First-principles data

When Au1 Ga1 Hg2 Te4 (space group I-4) is calculated with MACE-MPA-0 (machine-learned potential), the VRH shear modulus G is 13.05 GPa, the VRH Young's modulus is 35.10 GPa, the second-order elastic constant C<sub>11</sub> is 48.02 GPa, the second-order elastic constant C<sub>12</sub> is 32.74 GPa, the second-order elastic constant C<sub>13</sub> is 32.65 GPa and the second-order elastic constant C<sub>33</sub> is 47.10 GPa.
We ran r2SCAN on Co2 Mg1 O4 (space group Fd-3m) and found that its VRH shear modulus G is 82.92 GPa, its VRH Young's modulus is 220.8 GPa, its second-order elastic constant C<sub>11</sub> is 283.7 GPa, its second-order elastic constant C<sub>12</sub> is 185.7 GPa and its second-order elastic constant C<sub>44</sub> is 118.0 GPa.
We ran r2SCAN on Cu6 Mn1 Ni5 (space group Immm) (remark: doubtful) and found that its VRH shear modulus G is 65.26 GPa, its VRH Young's modulus is 174.5 GPa, its ν<sub>VRH</sub> is 0.337, its polycrystalline longitudinal elastic wave velocity v<sub>l</sub> is 5.428 km s⁻¹, its S-wave velocity of the polycrystalline material is 2.691 km s⁻¹ and its Debye temperature from elastic constants is 401.9 K.
When Ba1 Mg1 Zn2 (space group R3m) is calculated with PET-OMat-S (machine-learned potential), the VRH shear modulus G is 12.33 GPa, the VRH Young's modulus is 31.80 GPa, the second-order elastic constant C<sub>11</sub> is 60.42 GPa, the second-order elastic constant C<sub>12</sub> is 15.22 GPa, the second-order elastic constant C<sub>13</sub> is 12.55 GPa and the second-order elastic constant C<sub>33</sub> is 34.28 GPa.
When RbZnInCl6 (space group P312) (on the lattice of CsZnInCl6) is calculated with SevenNet-0 (machine-learned potential), the VRH shear modulus G is 5.42 GPa, the VRH Young's modulus is 14.41 GPa, the second-order elastic constant C<sub>11</sub> is 29.53 GPa, the second-order elastic constant C<sub>12</sub> is 14.36 GPa, the second-order elastic constant C<sub>13</sub> is 7.94 GPa and the second-order elastic constant C<sub>33</sub> is 16.35 GPa.
We ran MACE-MPA-0 (machine-learned potential) on B2 Pu1 Ru3 (space group P6/mmm) and found that its VRH shear modulus G is 77.36 GPa, its VRH Young's modulus is 204.5 GPa, its second-order elastic constant C<sub>11</sub> is 268.2 GPa, its second-order elastic constant C<sub>12</sub> is 150.5 GPa, its second-order elastic constant C<sub>13</sub> is 124.0 GPa and its second-order elastic constant C<sub>33</sub> is 404.7 GPa.
We ran PBEsol on Cl6 K1 Rb1 Sn1 (space group I-4) and found that its VRH shear modulus G is 4.51 GPa, its VRH Young's modulus is 12.01 GPa, its second-order elastic constant C<sub>11</sub> is 21.12 GPa, its second-order elastic constant C<sub>12</sub> is 5.73 GPa and its second-order elastic constant C<sub>13</sub> is 9.14 GPa.
We ran PBEsol on Br3 Rb2 Tl1 (space group Immm) (in the unit cell of K<sub>2</sub>TlBr<sub>3</sub>) and found that its VRH shear modulus G is 7.84 GPa, its VRH Young's modulus is 21.25 GPa, its ν<sub>VRH</sub> is 0.355, its polycrystalline longitudinal elastic wave velocity v<sub>l</sub> is 2.689 km s⁻¹ and its S-wave velocity of the polycrystalline material is 1.274 km s⁻¹.
When Be1 Cd5 S2 Te4 (space group P3m1) is calculated with PET-OMat-S (machine-learned potential), the VRH shear modulus G is 13.17 GPa, the VRH Young's modulus is 35.69 GPa, the second-order elastic constant C<sub>11</sub> is 56.55 GPa, the second-order elastic constant C<sub>12</sub> is 31.07 GPa, the second-order elastic constant C<sub>13</sub> is 29.15 GPa and the second-order elastic constant C<sub>33</sub> is 80.56 GPa.
We ran PET-OMat-S (machine-learned potential) on Al5 Co2 Ni2 Pt1 (space group C2/m) and found that its VRH shear modulus G is 60.78 GPa, its VRH Young's modulus is 162.2 GPa, its ν<sub>VRH</sub> is 0.335, its polycrystalline longitudinal elastic wave velocity v<sub>l</sub> is 5.702 km s⁻¹, its S-wave velocity of the polycrystalline material is 2.843 km s⁻¹ and its Debye temperature from elastic constants is 409.4 K.
When Ni3Fe (space group Pmmm) is calculated with PET-OMat-S (machine-learned potential), the VRH shear modulus G is 89.96 GPa, the VRH Young's modulus is 231.2 GPa, the structural energy difference relative to the Pm-3m form is 33.99 meV/atom, the ν<sub>VRH</sub> is 0.285, the polycrystalline longitudinal elastic wave velocity v<sub>l</sub> is 5.845 km s⁻¹ and the S-wave velocity of the polycrystalline material is 3.205 km s⁻¹.
When F1 O3 Sc1 Sr2 (space group P4/nmm) is calculated with PBEsol, the VRH shear modulus G is 47.58 GPa, the VRH Young's modulus is 123.8 GPa, the second-order elastic constant C<sub>11</sub> is 171.6 GPa, the second-order elastic constant C<sub>12</sub> is 70.15 GPa and the second-order elastic constant C<sub>13</sub> is 68.59 GPa.
We ran PET-OMat-S (machine-learned potential) on Al1 Fe6 Si1 (space group P4/mmm) and found that its VRH shear modulus G is 58.99 GPa, its VRH Young's modulus is 156.4 GPa, its second-order elastic constant C<sub>11</sub> is 176.1 GPa, its second-order elastic constant C<sub>12</sub> is 134.8 GPa, its second-order elastic constant C<sub>13</sub> is 137.3 GPa and its second-order elastic constant C<sub>33</sub> is 176.5 GPa.
We ran r2SCAN on N3 Nb2 Ta1 (space group R32) and found that its VRH shear modulus G is 239.3 GPa, its VRH Young's modulus is 581.7 GPa, its second-order elastic constant C<sub>11</sub> is 630.4 GPa, its second-order elastic constant C<sub>12</sub> is 209.6 GPa, its second-order elastic constant C<sub>13</sub> is 142.1 GPa and its second-order elastic constant C<sub>33</sub> is 828.2 GPa.
When Hf1 O6 Ta1 Y1 (space group P-31c) is calculated with SevenNet-l3i5 (machine-learned potential), the VRH shear modulus G is 71.53 GPa, the VRH Young's modulus is 184.7 GPa, the second-order elastic constant C<sub>11</sub> is 301.1 GPa, the second-order elastic constant C<sub>12</sub> is 139.6 GPa, the second-order elastic constant C<sub>13</sub> is 95.92 GPa and the second-order elastic constant C<sub>33</sub> is 156.2 GPa.
We ran rev-vdW-DF2 on As1 F1 O1 (space group P2<sub>1</sub>/c) and found that its VRH shear modulus G is 9.36 GPa, its VRH Young's modulus is 23.60 GPa, its structural energy difference relative to the P21 form is -11.22 meV/atom and its ν<sub>VRH</sub> is 0.261.
When PbCd4Se5 (space group I-4) is calculated with PBEsol, the VRH shear modulus G is 8.26 GPa, the VRH Young's modulus is 23.42 GPa, the second-order elastic constant C<sub>11</sub> is 56.27 GPa, the second-order elastic constant C<sub>12</sub> is 41.82 GPa and the second-order elastic constant C<sub>13</sub> is 43.43 GPa.
We ran MACE-MPA-0 (machine-learned potential) on Sc3Ir2Cd3 (space group P-62m) and found that its VRH shear modulus G is 37.98 GPa, its VRH Young's modulus is 100.2 GPa, its second-order elastic constant C<sub>11</sub> is 157.0 GPa, its second-order elastic constant C<sub>12</sub> is 72.13 GPa, its second-order elastic constant C<sub>13</sub> is 64.68 GPa and its second-order elastic constant C<sub>33</sub> is 123.4 GPa.
We ran PBEsol on Ba1 Se1 (space group P6<sub>3</sub>/mmc) and found that its VRH shear modulus G is 20.26 GPa, its VRH Young's modulus is 51.79 GPa, its second-order elastic constant C<sub>11</sub> is 57.78 GPa, its second-order elastic constant C<sub>12</sub> is 29.28 GPa and its second-order elastic constant C<sub>13</sub> is 22.80 GPa.
When Ag3 Nb1 Zn2 (space group P4/mmm) is calculated with PET-OMat-S (machine-learned potential), the VRH shear modulus G is 31.76 GPa, the VRH Young's modulus is 86.52 GPa, the second-order elastic constant C<sub>11</sub> is 167.3 GPa, the second-order elastic constant C<sub>12</sub> is 69.36 GPa, the second-order elastic constant C<sub>13</sub> is 89.29 GPa and the second-order elastic constant C<sub>33</sub> is 117.6 GPa.
We ran SevenNet-l3i5 (machine-learned potential) on HfTa2SiC3 (space group R3m) and found that its VRH shear modulus G is 78.49 GPa, its VRH Young's modulus is 209.5 GPa, its second-order elastic constant C<sub>11</sub> is 414.2 GPa, its second-order elastic constant C<sub>12</sub> is 181.6 GPa, its second-order elastic constant C<sub>13</sub> is 128.5 GPa and its second-order elastic constant C<sub>33</sub> is 262.5 GPa.
When Co1 Fe1 Mn1 Ni1 (space group R3m) is calculated with PET-OMat-S (machine-learned potential), the VRH shear modulus G is 92.17 GPa, the VRH Young's modulus is 125.1 GPa, the second-order elastic constant C<sub>11</sub> is 161.4 GPa, the second-order elastic constant C<sub>12</sub> is -38.25 GPa, the second-order elastic constant C<sub>13</sub> is -68.72 GPa and the second-order elastic constant C<sub>33</sub> is 262.6 GPa. Measurements on Co1 Fe1 Mn1 Ni1 (Fm-3m) find a shear modulus of 77 GPa (polycrystal).
When Ca1 S2 (space group Pna2<sub>1</sub>) is calculated with vdW-DF-C09, the VRH shear modulus G is 22.19 GPa, the VRH Young's modulus is 58.54 GPa, the ν<sub>VRH</sub> is 0.319, the polycrystalline longitudinal elastic wave velocity v<sub>l</sub> is 5.637 km s⁻¹ and the S-wave velocity of the polycrystalline material is 2.905 km s⁻¹.
We ran SevenNet-l3i5 (machine-learned potential) on O1 Sb2 Sr4 (space group I4mm) and found that its VRH shear modulus G is 18.00 GPa, its VRH Young's modulus is 46.49 GPa, its second-order elastic constant C<sub>11</sub> is 65.51 GPa, its second-order elastic constant C<sub>12</sub> is 26.81 GPa, its second-order elastic constant C<sub>13</sub> is 23.86 GPa and its second-order elastic constant C<sub>33</sub> is 56.11 GPa.